Formula & Symmetry & System & Method & Remark & Result \\
\hline
Ruddlesden-Popper barium orthostannate(100) surface & I4/mmm & 6.2-Å-thick slab & r2SCAN meta-GGA & - & electron affinity 1.9 eV \\
ordered FeGa$_{0.2}$Al$_{0.8}$(110) surface & P4/mmm & 8.1-Å-thick slab & DFT (PBEsol) & - & vacuum work function 4.6 eV \\
barium tin zinc antimonide BaSnZnSb$_2$ & Cmc2$_1$ & - & r2SCAN meta-GGA & - & lattice constant a 4.762 Å; cell parameter along the b axis 17.84 Å; c lattice constant 7.483 Å; theoretical density 5.903 g/cc; average nearest-neighbor distance ⟨d$_{NN}$⟩ 2.964 Å; Ba–neighbour distance averaged over the 11 closest atoms 3.740 Å \\
scandium silicide Sc$_3$Si$_2$ & P4/mbm & neutral Si vacancy, supercell size: 30 atoms, chemical potential limit: Sc-rich & r2SCAN meta-GGA & - & defect formation enthalpy ΔH$_f$ 0.6 eV \\
scandium copper zinc silicide Sc$_3$CuZn$_3$Si$_2$ & P-62m & (10-10) surface plane, 22.1-Å-thick slab & r2SCAN+D3(BJ) & - & vacuum work function 3.4 eV \\
Cd4Zn3SeTe6 & R3m & Sb substituting for Te (site 3 of 6), 1 in 18 & DFT (PBEsol) & doubtful: the moment doesn't fit the electron count, so bands are partly filled on this k-mesh & computed occupied-unoccupied gap 0.000 eV \\
Ta8Co3NiAl12 & R-3m & - & DFT (PBEsol) & - & cell volume per atom 14 A^3/atom \\
ordered Hf$_{0.8}$Zr$_{0.2}$Se$_2$ & C2/m & atomically thin sheet, number of layers: 2 & DFT-LDA & - & E$_{vac}$ − E$_{VBM}$ 5.7 eV \\
O1 Se2 Sn1 Y1 & Cmme & Zr dopant on an Y site, 1-in-6 replacement & rVV10 & doubtful & substitution energy 0.2 eV \\
WAl intermetallic & Fd-3m & (001) surface plane, 10.9-Å-thick slab & r2SCAN meta-GGA & - & surface energy 2.7 J/m^2 \\
ordered AlSb$_{0.75}$P$_{0.25}$ & P-43m & - & GW (G0W0 from r2SCAN) & - & computed band-gap energy 1.7 eV \\
magnesium zinc sulfide Mg$_2$Zn$_5$S$_7$ & R3m & - & r2SCAN meta-GGA & - & computed largest eigenvalue gap in the neighborhood of the Fermi level 2.865 eV; computed occupied-unoccupied gap 2.865 eV \\
Fe2Co3 & R-3m & (0001) surface, 12.1 Å film & DFT (PBEsol) & doubtful & E$_{MAE}$ (easy axis > 0) 0.008 meV atom⁻¹; MCA energy per film area (positive: easy axis, negative: easy plane) 0.151 mJ/m² \\
gadolinium copper germanide GdCu$_2$Ge$_2$ & I4/mmm & (100) surface plane, 6.0-Å-thick slab & DFT (PBEsol) & - & vacuum work function 4.2 eV \\
Ca$_2$PtPd$_3$Ga$_4$ intermetallic & P-4m2 & neutral Ca-on-Pd antisite (5-fold site), 30-atom supercell, elemental reference states & r2SCAN meta-GGA & doubtful: it includes the strain energy of another functional's geometry & defect formation enthalpy ΔH$_f$ 2.8 eV \\
tungsten chromium boride WCrB & Pnma & (100) surface plane, 8.8-Å-thick slab & HSE06 hybrid DFT & - & computed band-gap energy 0.0 eV \\
silver phosphide Ag$_3$P$_{11}$ & Cm & Au dopant on an Ag site (site 3 of 3), 1-in-6 replacement & HSE06 hybrid DFT & - & computed largest eigenvalue gap in the neighborhood of the Fermi level 1.374 eV; computed occupied-unoccupied gap 1.374 eV \\
AgCuIn$_4$ intermetallic & Fmmm & Pd dopant on a Cu site, 1-in-4 replacement & r2SCAN meta-GGA & - & lattice constant a 9.481 Å; cell parameter along the b axis 9.528 Å; c lattice constant 11.31 Å; average bond length at the dopant site (10 nearest neighbors) 2.848 Å; ΔV$_{atom}$/V$_{atom}$ 0.491 % \\
ordered Mg$_{0.75}$Hg$_{0.25}$Te & P-43m & Ga dopant on a Hg site, 1-in-4 replacement & HSE06 hybrid DFT & - & substitution energy 0.5 eV \\
strontium gold copper silicide SrAuCuSi$_2$ & I-4m2 & (100) surface plane, 8.5-Å-thick slab & HSE06 hybrid DFT & doubtful: it includes the strain energy of another functional's geometry & surface energy 1.0 J/m^2 \\
ordered RhAs$_{0.5}$Sb$_{0.5}$(001) surface & P2$_1$/c & 8.7-Å-thick slab & DFT (PBEsol) & - & surface energy 1.6 J/m^2 \\
O1 Si1 Zr3 & Cmcm & - & SevenNet-0 (machine-learned potential) & - & shear modulus (VRH average) 58.78 GPa; Young's modulus (Voigt–Reuss–Hill average) 159.0 GPa; ν$_{VRH}$ 0.352 \\
tantalum vanadium carbide Ta$_3$V$_2$C$_5$ & C2/m & - & r2SCAN meta-GGA & - & lattice constant a 10.24 Å; cell parameter along the b axis 3.083 Å; c lattice constant 7.564 Å \\
Y4N2Te3 & C2/m & (010) surface, 4.0 Å film & r2SCAN meta-GGA & - & electron affinity 3.3 eV \\
calcium ruthenium oxide CaRuO$_4$ & I4$_1$ & neutral Ca vacancy, 24-atom supercell, elemental reference states & HSE06 hybrid DFT & doubtful: it includes the strain energy of another functional's geometry & defect formation enthalpy ΔH$_f$ 8.7 eV \\
TiPt$_8$ intermetallic & I4/mmm & Au dopant on a Pt site (next to 11 Pt and 1 Ti), 4.17% Au-doped & r2SCAN+SOC & - & density of electronic states g(E) within roughly 0.4 eV on either side of the Fermi level 0.806 states/eV per atom \\
aluminum antimonide (AlSb) & P4$_2$/mnm & (110) surface plane, 13.3-Å-thick slab & HISS+SOC & doubtful: it includes the strain energy of another functional's geometry & surface energy 0.7 J/m^2 \\
yttrium scandium silicide YScSi & I4/mmm & - & SevenNet-l3i5 (machine-learned potential) & without LO-TO splitting & highest-frequency Γ mode without LO–TO splitting 250 cm^-1 \\
barium strontium palladium phosphide BaSrPd$_2$P$_2$ & P-3m1 & - & DFT (PBEsol) & - & lowest optical phonon frequency at Γ (imaginary shown as negative) 72.16 cm^-1 \\
quartz-type germania & - & Cd dopant on a Ge site, 11.1% Cd-doped & CAM-B3LYP & - & computed occupied-unoccupied gap 3.855 eV; total magnetization of the cell 2 μ_B; largest atomic spin magnetic moment 0.788 μ_B \\
C1 O5 Sc5 & C2/m & neutral O vacancy (site 1 of 3), 33-atom supercell & DFT (PBEsol) & - & density of electronic states g(E) within roughly 0.4 eV on either side of the Fermi level 0.263 states/eV per atom \\
BaVAsO6 & P312 & - & DFT (PBEsol) & - & single-crystal elastic constant C13 56.33 GPa; single-crystal elastic constant C33 128.6 GPa; single-crystal elastic constant C44 36.98 GPa; ν$_{VRH}$ 0.330; v$_L$ (polycrystal) 5.769 km/s; polycrystalline shear wave velocity 2.907 km/s \\